First-principles data

compound, space group, system, functional, result
HfNb2Pt, "P42/mmc, no. 131", -, rSCAN, D(E) averaged from about 0.2 eV below to about 0.2 eV above E_F 0.653 states/eV per atom
ZrTiBSe, "P-6m2, no. 187", -, DFT-r2SCAN, D(E) averaged from about 0.2 eV below to about 0.2 eV above E_F 0.475 states/eV per atom
VW2, "I4/mmm, no. 139", +4.5% shear deformation between [001] and [110], rev-vdW-DF2, D(E) averaged from about 0.2 eV below to about 0.2 eV above E_F 0.466 states/eV per atom; average Fermi velocity 6.748 10⁵ m/s; E_strained − E_unstrained 9.567 meV/atom; shear stress component 4.439 GPa
TiSe3, "P21/m, no. 11", -, DFT (LDA), D(E) averaged from about 0.2 eV below to about 0.2 eV above E_F 0.172 states/eV per atom
ordered PtS1.5Te0.5, "P3m1, no. 156", under biaxial strain of +1.5% in the (0001) plane, optB88-vdW, D(E) averaged from about 0.2 eV below to about 0.2 eV above E_F 0.262 states/eV per atom; E_strained − E_unstrained 4.168 meV/atom; mean biaxial stress (tension positive) 2.319 GPa
CaYS2, "P4/mmm, no. 123", -, LAK, D(E) averaged from about 0.2 eV below to about 0.2 eV above E_F 0.279 states/eV per atom; average Fermi velocity 8.090 10⁵ m/s
CrB-type ScSi, -, -, HSEsol, D(E) averaged from about 0.2 eV below to about 0.2 eV above E_F 0.398 states/eV per atom; average Fermi velocity 5.735 10⁵ m/s
La2Rh3Ge, R-3m, "-4.5% biaxial strain in the (0001) plane, other dimensions held", DFT-PBEsol, D(E) averaged from about 0.2 eV below to about 0.2 eV above E_F 0.521 states/eV per atom; E_strained − E_unstrained 78.17 meV/atom; mean biaxial stress (tension positive) -17.09 GPa
WMoRuPt, "Ama2, no. 40", constrained to the NbMoRuPt lattice, rev-vdW-DF2, D(E) averaged from about 0.2 eV below to about 0.2 eV above E_F 0.779 states/eV per atom
TiTa7, P4/mmm, on the lattice of TiMo7, DFT (LDA), D(E) averaged from about 0.2 eV below to about 0.2 eV above E_F 1.370 states/eV per atom
Cd3Ir2Ag, P4/mmm, -, PBEsol+SOC, D(E) averaged from about 0.2 eV below to about 0.2 eV above E_F 0.441 states/eV per atom
TaMoVCrC2, "P4mm, no. 99", -, MS-PBEl, D(E) averaged from about 0.2 eV below to about 0.2 eV above E_F 0.506 states/eV per atom
BaWAs3, "C2/m, no. 12", -, DFT-PBEsol, D(E) averaged from about 0.2 eV below to about 0.2 eV above E_F 0.423 states/eV per atom
CuAsS, "P-3m1, no. 164", constrained to the CuAsSe lattice, DFT (LDA), D(E) averaged from about 0.2 eV below to about 0.2 eV above E_F 0.298 states/eV per atom
Ti4GaC2S, "P-6m2, no. 187", -, TM, D(E) averaged from about 0.2 eV below to about 0.2 eV above E_F 0.288 states/eV per atom
FeSi, "Pm-3m, no. 221", under biaxial strain of +3% in the (001) plane, DFT (LDA), D(E) averaged from about 0.2 eV below to about 0.2 eV above E_F 0.430 states/eV per atom; E_strained − E_unstrained 29.67 meV/atom; mean biaxial stress (tension positive) 15.15 GPa